Q: What does ωB97M-V//ωB97X-D3(BJ) give for the reaction of RhCl3 with HCOOH to form Rh(HCOO)Cl2 and HCl in the gas phase (remark: this method missed its lab check on activation energies; the saddle lies below the separated products; a ground state's spin is unsure)?
A: The activation enthalpy at 298 K relative to the separated reactants on the singlet surface is -24.7 kJ mol⁻¹.

Q: What does rev-vdW-DF2 give for Al(N(CH3)2)3* + CoCl2* → Al(N(CH3)2)3Cl* + CoCl* on the Al/Co-terminated CoAl(110) surface (remark: the barrier may be far too high, as the path may not begin at the reactant's lowest pose)?
A: The Co-Cl bond length in the transition state (breaking bond) is 2.36 angstrom, the TS Al···Cl distance (bond formation) is 2.55 angstrom, the absolute value of the transition-state imaginary frequency, frozen slab is 96 cm-1, the net atomic Bader charges summed over the adsorbate in the transition state is -1.49 e and the zero-point vibrational energy correction to the forward reaction barrier is -0.01 eV.

Task: estimate the ωB97M-V//ωB97X-D3(BJ) result for Cl⁺ elimination from YHCl2⁺ in vacuum to yield YHCl (remark: not checked against measurements).
Answer: energy of dissociation at 0 K 8.89 eV

Task: estimate the r2SCAN+rVV10 result for single Cd atom on free-standing ML h-BN with an B-rich 5-7 tilt grain boundary (B-B bonds, misorientation 21.8°) (adsorption minimum, atom coming from beneath the sheet).
Answer: Bader charge of Cd 0.04 e, Hirshfeld magnetic moment of Cd 0.00 μ_B, N↑ − N↓ 0 μ_B and d_min(Cd–B) 3.46 angstrom

Task: estimate the r2SCAN on HSE06 geometries result for the complex formed by carbon at the oxygen position and nitrogen at the oxygen position (C_O–N_O) in sapphire (Al2O3) (charge +1, spin 1, about C1 symmetry, nucleus: Al with 4 O at 1.75 to 2.18 Å, 1 N at 1.90 Å and 1 C at 2.02 Å, 2.02 Å from the atom with the most spin) (remark: the ground state is unsure).
Answer: site spin magnetisation (Voronoi-cell integration) 0.059 electrons

Q: What does HSE06 give for Bi on Ge's site next to a vacancy of Ge in diamond-cubic Ge (Fd-3m) (net spin 2 μB at charge -1 and 1 μB at charge -2) (remark: the spin is unsure; depends on the cell's size)?
A: The ΔQ (-1/-2) is 1.69 amu^½ Å and the maximum displacement of any atom between the q = -1 and q = -2 geometries is 0.08 angstrom.

Task: estimate the r2SCAN result for Yb-substituted polar orthorhombic ZrO2 with Yb on 6.25% of cation sites and 1.56% of the O sites vacant to compensate it (0 GPa, Zr30Yb2O63 quasirandom supercell, single configuration, single domain, 1-axis on the long axis, 3-axis on the polarization vector as defined from cubic fluorite) (remark: not checked against measurements).
Answer: elastic stiffness C44 80 GPa, elastic stiffness C55 73 GPa and elastic stiffness C66 108 GPa

Task: estimate the transition-state theory on ωB97M(2)//PBE0-D3(BJ) result for the gas-phase reaction IrF3 + H2 → IrHF2 + HF (remark: not checked against measurements; oxidative addition wasn't searched).
Answer: log10 of the rate per molecule in s⁻¹ at a co-reactant partial pressure of 100 Pa and 200 °C 2.3, log10 of the rate per molecule in s⁻¹ at a co-reactant partial pressure of 100 Pa and 300 °C 2.6 and log10 of the rate per molecule in s⁻¹ at a co-reactant partial pressure of 100 Pa and 400 °C 2.8